Computed values

compound, symmetry, system, theory, remark, surface formation energy [J m⁻²]
trigonal Sc3AsS2, P-3m1, "(10-10) face, thickness t = 12.9 Å", PET-MAD-S 1.6 (machine-learned potential), -, 1.38
trigonal La2Pt3NiIn2, P3m1, "(11-20) face, thickness t = 11.4 Å", r2SCAN, -, 1.10
tetragonal Rh2InSn, I4/mmm, "(100) face, thickness t = 4.4 Å", MACE-MPA-0 (machine-learned potential), doubtful, 0.82
orthorhombic Fe2CoNi3, Cmmm, "(010) face, thickness t = 10.4 Å", PBEsol, -, 2.70